Computed values

r2SCAN+rVV10 gives the reaction Si-C + CH3OH → Si-OCH3 + H-C of one molecule with one Si-C bond in organosilicate glass (SiCOH) with CH2 as a quarter of its bridges (modelled as Si32C16O48H32) (at one 1.86 Å bond picked for a low transition state, with the attacked Si bonded to 3 O and 1 C, and the leaving C to 2 H and 2 Si at angles of 110°, 110° and 112° to the bond) (remark: this method missed its lab check on reaction energies; the glass is a bond-switching model) a ΔrG at 25 °C and gas partial pressures of 1 bar each of -0.33 eV, a ΔrG at 400 °C and gas partial pressures of 1 bar each of 0.31 eV and a ΔrG at 900 °C and gas partial pressures of 1 bar each of 1.12 eV. r2SCAN+rVV10 predicts that the reaction Si-N + HCl → Si-Cl + H-N of one molecule with one Si-N bond in a-SiCN:H (21 at.% H, Si46N32C26H28) (single representative site, bond length 1.73 Å, nearest neighbors 1 H, 2 N and 1 C for the attacked Si and 3 Si for the leaving N, Si–N–Si angles of 123° and 126° with the breaking bond) (remark: this method missed its lab check on reaction energies; the glass is a bond-switching model; other bonds change too; this glass's gap and easiest reactions may be those of defects; the molecule splits at another bond first; the attacked bond doesn't fully break) has a ΔrG at 25 °C and gas partial pressures of 1 bar each of 2.95 eV, a ΔrG at 400 °C and gas partial pressures of 1 bar each of 3.59 eV and a ΔrG at 900 °C and gas partial pressures of 1 bar each of 4.43 eV. r2SCAN+rVV10 gives the reaction Si-O + NH3 → Si-NH2 + H-O of one molecule with one Si-O bond in vitreous Hf2Si2O5N2 (bond length 1.59 Å, one bond selected for a low transition-state energy, attacked Si (CN: 3 O, 1 N), leaving O (CN: 1 Si, 1 Hf) at 132° to the Si–O bond) (remark: this method missed its lab check on reaction energies; a learned potential made the glass; other bonds change too; the search is unsure in glasses with a metal) a ΔrG at 25 °C and gas partial pressures of 1 bar each of 0.55 eV, a ΔrG at 400 °C and gas partial pressures of 1 bar each of 1.21 eV and a ΔrG at 900 °C and gas partial pressures of 1 bar each of 2.05 eV. r2SCAN+rVV10 predicts that the reaction Si-N + HBr → Si-Br + H-N of one molecule with one Si-N bond in amorphous SiBCN network in which 8% of the atoms are hydrogen (simulation cell Si28B24N54C8H10) (at one 1.77 Å bond picked for a low transition state and for a low product, with the attacked Si bonded to 3 N and 1 C, and the leaving N to 1 H, 1 B and 1 Si at angles of 108° and 146° to the bond) (remark: this method missed its lab check on reaction energies; the glass is a bond-switching model; other bonds change too; this glass's gap and easiest reactions may be those of defects; the molecule splits at another bond first) has a ΔrG at 25 °C and gas partial pressures of 1 bar each of -0.62 eV, a ΔrG at 400 °C and gas partial pressures of 1 bar each of 0.01 eV and a ΔrG at 900 °C and gas partial pressures of 1 bar each of 0.83 eV. r2SCAN+rVV10 gives the reaction Hf-O + HCl → Hf-Cl + H-O of one molecule with one Hf-O bond in vitreous HfAl2O5 (attack at Hf in 7-fold O coordination, breaking a typical 2.27 Å bond to O, which has 3 Al and 1 Hf nearest neighbors and bond angles of 79°, 100° and 125° with that bond) (remark: this method missed its lab check on reaction energies; a learned potential made the glass; other bonds change too; the search is unsure in glasses with a metal; the molecule falls apart with no barrier) a ΔrG at 25 °C and gas partial pressures of 1 bar each of 1.96 eV, a ΔrG at 400 °C and gas partial pressures of 1 bar each of 2.59 eV and a ΔrG at 900 °C and gas partial pressures of 1 bar each of 3.41 eV. r2SCAN+rVV10 predicts that the reaction Ti-O + HCl → Ti-Cl + H-O of one molecule with one Ti-O bond in vitreous TiO2 (breaking one 1.92 Å bond, chosen for its low saddle-point energy, between an attacked Ti with 5 O ligands and a leaving O linking 3 Ti at 101° and 131° to the bond) (remark: this method missed its lab check on reaction energies; a learned potential made the glass; other bonds change too; the search is unsure in glasses with a metal; the attacked bond doesn't fully break) has a ΔrG at 25 °C and gas partial pressures of 1 bar each of 0.58 eV, a ΔrG at 400 °C and gas partial pressures of 1 bar each of 1.17 eV and a ΔrG at 900 °C and gas partial pressures of 1 bar each of 1.94 eV. r2SCAN+rVV10 gives the reaction Si-O + NH3 → Si-NH2 + H-O of one molecule with one Si-O bond in vitreous HfSiO4 (one site chosen for a low-lying TS, bond length 1.59 Å, attacked Si neighbors: 4 O, leaving O neighbors: 1 Si + 1 Hf, Si–O–Hf angle: 117°) (remark: this method missed its lab check on reaction energies; a learned potential made the glass; other bonds change too; the search is unsure in glasses with a metal; the attacked bond doesn't fully break) a ΔrG at 25 °C and gas partial pressures of 1 bar each of 0.25 eV, a ΔrG at 400 °C and gas partial pressures of 1 bar each of 0.89 eV and a ΔrG at 900 °C and gas partial pressures of 1 bar each of 1.71 eV. r2SCAN+rVV10 gives the reaction Si-CH3 + CH3OH → Si-OCH3 + CH4 of one molecule with one Si-CH3 bond in porous organosilicate glass (SiCOH) with a CH3:Si ratio of 2:3 (Si27C18O45H54 model) (scissile bond of 1.85 Å chosen to give a low-energy product, attacked Si center bearing 3 O and 1 C, departing C bearing 3 H and 1 Si, angled 111°, 111° and 112° from that bond) (remark: this method missed its lab check on reaction energies; the glass is a bond-switching model) a ΔG_rxn (25 °C, gas-phase byproduct, each gas at 1 bar) of -1.23 eV, a ΔG_rxn (400 °C, gas-phase byproduct, each gas at 1 bar) of -1.14 eV and a ΔG_rxn (900 °C, gas-phase byproduct, each gas at 1 bar) of -1.01 eV. r2SCAN+rVV10 predicts that the reaction In-O + HBr → In-Br + H-O of one molecule with one In-O bond in vitreous InGaZnO4 (one typical reaction site, bond length 2.19 Å, first shell of the attacked In: 6 O, of the leaving O: 4 In at 108°, 112° and 139° to the bond) (remark: this method missed its lab check on reaction energies; a learned potential made the glass; other bonds change too; the search is unsure in glasses with a metal; the molecule falls apart with no barrier; the attacked bond doesn't fully break) has a ΔrG at 25 °C and gas partial pressures of 1 bar each of 2.55 eV, a ΔrG at 400 °C and gas partial pressures of 1 bar each of 3.16 eV and a ΔrG at 900 °C and gas partial pressures of 1 bar each of 3.96 eV.